Calculated properties

Formula & Space group & Case & Method & Remark & Result \\
\hline
MgZn2O3 & Imm2 & +1.6% biaxial strain in the (001) plane & PET-OMAD-S (machine-learned potential) & - & strain energy E$_{s}$ 1.821 meV atom⁻¹; mean in-plane stress σ$_{∥}$ (positive = tensile) 1.492 GPa \\
tetragonal scheelite INaO$_{4}$ & - & +3% biaxial strain in the (001) plane, other dimensions held & PET-OMAD-S+D3(BJ) (machine-learned potential) & - & strain energy E$_{s}$ 6.088 meV atom⁻¹; mean in-plane stress σ$_{∥}$ (positive = tensile) 2.072 GPa \\
ordered W$_{0.25}$Mo$_{0.75}$O$_{3}$ & Pm & +1.5% shear strain between [100] and [001] & rev-vdW-DF2 & - & strain energy E$_{s}$ 0.353 meV atom⁻¹; shearing stress (τ) 0.572 GPa \\
HfO$_{6}$Pb$_{2}$Ti & Pmm2 & +1% biaxial strain in the (001) plane & PBE & - & strain energy E$_{s}$ 1.708 meV atom⁻¹; mean in-plane stress σ$_{∥}$ (positive = tensile) 1.936 GPa \\
S$_{2}$Sn & - & ultrathin sheet, -1.6% uniaxial strain along a shortest lattice vector & PBEsol & - & strain energy E$_{s}$ 2.484 meV atom⁻¹; uniaxial stress (tension positive) -1.210 N/m \\
GaIn$_{3}$PSb$_{3}$ & Pmm2 & +3.6% uniaxial strain along [001] & PBE & doubtful & strain energy E$_{s}$ 5.498 meV atom⁻¹ \\
Co$_{6}$TaW & P-6m2 & +2% biaxial strain in the (10-10) plane & PBE & doubtful & strain energy E$_{s}$ 12.55 meV atom⁻¹ \\
diamond (C) & - & +3.6% biaxial strain in the (001) plane, other dimensions held & vdW-DF-cx & - & strain energy E$_{s}$ 48.96 meV atom⁻¹; mean in-plane stress σ$_{∥}$ (positive = tensile) 36.88 GPa \\
MgZn5O6 & Cm & +3.6% uniaxial strain along [001], other dimensions held & rigid-ion Morse (force field) & - & strain energy E$_{s}$ 8.996 meV atom⁻¹; tension-positive uniaxial stress 6.732 GPa \\
KBa4Sb3O & I4/mcm & -1% uniaxial strain along [001] & PBE & - & strain energy E$_{s}$ 0.481 meV atom⁻¹; tension-positive uniaxial stress -0.394 GPa \\
2H-AgGaO2 & P63/mmc & -2.4% biaxial strain in the (0001) plane & PBE & - & strain energy E$_{s}$ 13.71 meV atom⁻¹; mean in-plane stress σ$_{∥}$ (positive = tensile) -7.360 GPa \\
N$_{3}$NbZr$_{2}$ & P-3m1 & +2% biaxial strain in the (0001) plane & PBEsol & doubtful & strain energy E$_{s}$ 12.56 meV atom⁻¹ \\
BrIPb & R3m & +2.4% biaxial strain in the (0001) plane, other dimensions held & rev-vdW-DF2 & - & strain energy E$_{s}$ 4.716 meV atom⁻¹; mean in-plane stress σ$_{∥}$ (positive = tensile) 0.807 GPa \\
WReSe4 & - & sheet, +3.6% biaxial strain in its plane & PET-OMAD-S (machine-learned potential) & - & strain energy E$_{s}$ 34.10 meV atom⁻¹; average in-plane stress (tensile positive) 4.448 N/m \\
Mg4SSeTe2 & P-42m & +0.5% biaxial strain in the (001) plane & SCAN & - & strain energy E$_{s}$ 0.126 meV atom⁻¹; mean in-plane stress σ$_{∥}$ (positive = tensile) 0.232 GPa \\
GeSi2O6 & C2 & +3.6% biaxial strain in the (010) plane, other dimensions held & PET-OMAD-S (machine-learned potential) & - & strain energy E$_{s}$ 10.26 meV atom⁻¹; mean in-plane stress σ$_{∥}$ (positive = tensile) 3.294 GPa \\